Computed values

Within r2SCAN, Sn5Ge3Si4 [P3m1] is found to have an a-axis length of 4.189 Å and a c of 20.98 Å.
A substitutional rhodium impurity at the tungsten site (RhW) in tungstenite (WS2) [#194] (site fraction 1/8) was studied in r2SCAN+D3(BJ), where its a-axis length equals 3.186 Å, its c equals 12.34 Å, its average distance from the dopant site to its 6 nearest neighbors equals 2.431 Å and its relative change in volume per atom equals 0.617 %.
Within r2SCAN, V2W3N5 [#187] is found to have an a-axis length of 2.812 Å and a c of 13.94 Å.
RhCoAl2 [#225] was studied in r2SCAN, where its a-axis length equals 5.819 Å.
Within r2SCAN, Mg3CoF8 [#12] is found to have an a-axis length of 9.236 Å, a unit cell dimension b of 6.139 Å, a c of 4.631 Å, a mass density of 3.590 g/cm3, an average nearest-neighbor distance of 1.978 Å and a lattice parameter β (conventional cell) of 90.03 deg.
Rhenium on a lattice site (RePd) in fcc Pd (12.5% Re doping) was studied in r2SCAN, where its a-axis length equals 3.898 Å, its average distance from the dopant site to its 12 nearest neighbors equals 2.756 Å and its relative change in volume per atom equals -0.828 %.
Ba2CuO3 [#12] was studied in r2SCAN, where its a-axis length equals 5.601 Å, its unit cell dimension b equals 13.07 Å, its c equals 3.797 Å, its mass density equals 6.277 g/cm3, its average nearest-neighbor distance equals 2.200 Å and its Ba–neighbour distance averaged over the 7 closest atoms equals 2.755 Å.
A substitutional chlorine impurity at the fluorine site (ClF) (site 2 of 6) in Ba2TiOF6 [#9] (site fraction 1/24) was studied in PBEsol, where its a-axis length equals 11.40 Å, its unit cell dimension b equals 9.426 Å, its c equals 7.205 Å, its ⟨dNN⟩ at the dopant site equals 2.363 Å and its relative change in volume per atom equals 2.477 %.